Simulation summary

Compound	Symmetry	Case	Theory	Remark	Result	lab value
GeSi7	C2/m, no. 12	Sb(Ge) center, 1 out of 6	PBEsol	doubtful: the cell isn't fully relaxed	substitution energy 0.96 eV	-
Ga3AlPAs3	Pc, no. 7	Be(Al) center, 1 out of 4	r²SCAN	-	substitution energy 0.99 eV	-
NbCo4Ni	F-43m, no. 216	Ni(Co)^{×} center, supercell of 24 atoms	r²SCAN-L	-	density of states within about 0.4 eV of the Fermi energy 1.270 states/eV per atom; spin polarisation near the Fermi level -59.25 %; net μ_spin per cell 19.57 μB; maximum site-projected spin moment 1.452 μB	-
MgCrF6	P312, no. 149	-	r²SCAN	-	maximum site-projected spin moment 1.731 μB	-
LaInO	P4/nmm, no. 129	(100)-oriented surface, film thickness 6.1 Å	r²SCAN	doubtful	density of states within about 0.2 eV of the Fermi energy 0.500 states/eV per atom	-
CaAuInGa	C2/m	(100) surface, 5.2 Å film	PBEsol	-	density of states within about 0.2 eV of the Fermi energy 0.627 states/eV per atom	-
Mo2SSeTe2	-	Cl(Se) center in a sheet, 1 out of 6	LDA	doubtful	work function 4.09 eV	-
Sc2V3O8	C2/m, no. 12	(100)-oriented surface, film thickness 14.9 Å	r²SCAN	-	IP 1.43 eV	-
Co4NiCu	P3m1, no. 156	-	r²SCAN	without LO-TO splitting	highest Γ-point phonon frequency 276 1/cm	-
Na2Ti6O13	C2/m, no. 12	V(O)^{×} center (site 1 of 7), supercell of 42 atoms	HSE06	-	calculated largest energy gap near the Fermi level 3.130 eV; calculated ε(lowest unoccupied) − ε(highest occupied) 1.281 eV; net μ_spin per cell 2 μB; maximum site-projected spin moment 0.639 μB	undoped Na2Ti6O13 (C2/m): band gap = 3.5 eV (powder)
K2HgTe2	C2/m, no. 12	(010)-oriented surface, film thickness 10.6 Å	HSE06	-	average nearest-neighbor distance ⟨dNN⟩ 2.982 Å; distance between the top and bottom atomic planes of the slab 7.255 Å; minimum nearest-neighbour distance 2.609 Å	-
MgScPdNi	F-43m	neutral Mg vacancy, 32-atom cell	r²SCAN	-	density of states within about 0.4 eV of the Fermi energy 0.591 states/eV per atom	-